Calculated properties

Formula	Symmetry	Method	ΔH<sub>f</sub> [eV per atom]
NbTi<sub>3</sub>C<sub>4</sub>	#47	r2SCAN	-0.99